formula, theory, strain and crowding energy [eV per dimer], ionisation energy [eV]
silicon dimer terminated by H₂N– (left) and –Br (right) at a strain of +1.5%, PBE, -0.03, 4.66